DFT results

Q: What does rVV10 give for AsN₂F₅ (space group Immm)?
A: The E_form is -1.52 eV per atom.

Task: estimate the HSE06+D3(BJ) result for Re5S6Se4 (space group Cm) (remark: doubtful: it includes the strain energy of another functional's geometry).
Answer: E_form -0.39 eV per atom

Q: What does SevenNet-0 (machine-learned potential) give for Sb₄O₄TeS (space group Cmmm)?
A: The E_form is -0.80 eV per atom.

Task: estimate the GGA-PBEsol result for TiAlMoNi (space group Cmm2).
Answer: E_form -0.33 eV per atom

Task: estimate the GGA-PBEsol result for Li2Hg2PSb (space group R3m).
Answer: E_form -0.29 eV per atom

Task: estimate the DFT-LDA result for Zr₂CuAs₄ (space group P4̄m2) (remark: doubtful: it includes the strain energy of another functional's geometry).
Answer: E_form -0.76 eV per atom

Q: What does rVV10 give for Li₂HfI₆ (space group R3̄)?
A: The E_form is -1.40 eV per atom.

Q: What does r2SCAN meta-GGA give for Y4GaSi3 (space group Cm)?
A: The E_form is -0.90 eV per atom.

Q: What does WC give for WCuNi₂ (space group I4̄m2) (remark: doubtful: it includes the strain energy of another functional's geometry)?
A: The E_form is 0.13 eV per atom.

Q: What does rMS-RPBEl give for Sc₃Se (space group Cmcm) (remark: doubtful: it includes the strain energy of another functional's geometry)?
A: The E_form is -0.78 eV per atom.

Q: What does r2SCAN+rVV10 give for TaPt (space group Cmcm)?
A: The E_form is -0.59 eV per atom.

Q: What does GGA-PBEsol give for Sc₂HfO₄ (space group Cmmm)?
A: The E_form is -3.15 eV per atom.

Task: estimate the DFT-LDA result for In₃Ga₃AlP₇ (space group R3m) (remark: doubtful: it includes the strain energy of another functional's geometry).
Answer: E_form -0.31 eV per atom

Q: What does GGA-PBEsol give for RbAlSiO₄ (space group I4̄)?
A: The E_form is -2.84 eV per atom.

Q: What does MS2 give for Zn4GeSe5 (space group I4) (remark: doubtful: it includes the strain energy of another functional's geometry)?
A: The E_form is -0.38 eV per atom.

Q: What does HSE06 hybrid DFT give for Hg₅MnSe₂Te₄ (space group P3m1) (remark: not the ground state; doubtful: it includes the strain energy of another functional's geometry)?
A: The E_form is -0.35 eV per atom.

Q: What does r2SCAN meta-GGA give for Fe2Pd4CuPt (space group Cmmm)?
A: The E_form is -0.17 eV per atom.

Task: estimate the r2SCAN meta-GGA result for Li₂AcAlTe₂SeS (space group Cm).
Answer: E_form -1.46 eV per atom

Task: estimate the RPA@r2SCAN result for ZrC (space group P6/mmm).
Answer: E_form -0.22 eV per atom
Experiment gives ZrC (cubic, Fm-3m) a formation enthalpy of -197 kJ/mol.

Task: estimate the PET-OMat-S (machine-learned potential) result for SnSi₅C₆ (space group P4̄m2).
Answer: E_form -0.03 eV per atom

Q: What does HSE06 hybrid DFT give for SrZrP₂O₈ (space group P3̄m1)?
A: The E_form is -2.94 eV per atom.

Task: estimate the DFT-LDA result for PbAg2Se2 (space group P-3m1).
Answer: E_form -0.19 eV per atom

Task: estimate the optB88-vdW result for ZnRh₃ (space group I4/mmm).
Answer: E_form -0.17 eV per atom

Q: What does r2SCAN-L give for Ti₂WIn (space group P4/mmm)?
A: The E_form is -0.18 eV per atom.